Compound & Space group & Functional & Result \\
\hline
Ir2Y3Ge4 & C2/m & r2SCAN & Bader partial charge averaged over Y sites 1.67 e; Bader partial charge averaged over Ir sites -1.26 e; Bader partial charge averaged over Ge sites -0.62 e \\
AlZrMg14 & P-6m2 & r2SCAN & Bader partial charge averaged over Mg sites 0.64 e; Bader partial charge averaged over Zr sites -5.54 e; Bader partial charge averaged over Al sites -3.13 e \\
Bi3SnRh4Sr2 & P-4m2 & r2SCAN & Bader partial charge averaged over Sr sites 1.42 e; Bader partial charge averaged over Rh sites -0.78 e; Bader partial charge averaged over Sn sites 0.25 e; Bader partial charge averaged over Bi sites 0.01 e \\
In9Au2Sr3 & Immm & r2SCAN & Bader partial charge averaged over Sr sites 1.36 e; Bader partial charge averaged over Au sites -1.00 e; Bader partial charge averaged over In sites -0.23 e \\